r2SCAN+rVV10 run on AgInTe₂ (001) grown on CdTe (100), coincidence cell 2 finished: interfacial work of separation = 1.37 J m⁻², minimum atom–atom distance between film and substrate = 2.79 angstrom, interface dipole (ID) = -0.134 eV
r2SCAN+rVV10 run on YMg (100) grown on SrS (100) (remark: this method failed a lab check: work of separation) finished: interfacial work of separation = 0.806 J m⁻²
r2SCAN+rVV10 run on P-3m1 SnSe2(0001) on P63/mmc MoTe2(0001) finished: interfacial work of separation = 0.266 J m⁻², minimum atom–atom distance between film and substrate = 3.59 angstrom, interface dipole (ID) = 0.653 eV
r2SCAN+rVV10 run on PbF₂ (111) grown on As₂Te₃ (001) finished: interfacial work of separation = 0.296 J m⁻², minimum atom–atom distance between film and substrate = 2.91 angstrom, interface dipole (ID) = 0.180 eV
r2SCAN+rVV10 run on KDyS₂ (0001) grown on rhombohedral Al₂O₃ (0001) finished: interfacial work of separation = 0.716 J m⁻², minimum atom–atom distance between film and substrate = 2.49 angstrom, interface dipole (ID) = -2.36 eV
r2SCAN+rVV10 run on Co₂AlSi₂ (0001) grown on AlN (101̄0) (remark: this method failed a lab check: work of separation) finished: interfacial work of separation = 1.95 J m⁻²
r2SCAN+rVV10 run on PaAs (100) grown on Pt₂Si (112) finished: interfacial work of separation = 2.46 J m⁻², minimum atom–atom distance between film and substrate = 2.50 angstrom, CPD = -2.01 eV
r2SCAN+rVV10 run on NaBr (100) grown on Sm₂O₂Te (103) finished: interfacial work of separation = 0.711 J m⁻², minimum atom–atom distance between film and substrate = 2.32 angstrom, interface dipole (ID) = -0.711 eV
r2SCAN+rVV10 run on Mg₃Sb₂ (101̄1) grown on GaGeTe (0001) finished: interfacial work of separation = 0.265 J m⁻², minimum atom–atom distance between film and substrate = 3.18 angstrom, interface dipole (ID) = -0.0462 eV
r2SCAN+rVV10 run on Mo₅Ge₃ (100) grown on MgPd (100) finished: interfacial work of separation = 2.74 J m⁻², minimum atom–atom distance between film and substrate = 2.42 angstrom, CPD = -0.446 eV
r2SCAN+rVV10 run on RbCaF₃ (100) grown on NaF (100) finished: interfacial work of separation = 0.834 J m⁻², minimum atom–atom distance between film and substrate = 2.30 angstrom, interface dipole (ID) = -0.221 eV
r2SCAN+rVV10 run on Fm-3m TiC(100) on P4/mmm MnGa(001) finished: interfacial work of separation = 2.93 J m⁻², minimum atom–atom distance between film and substrate = 2.03 angstrom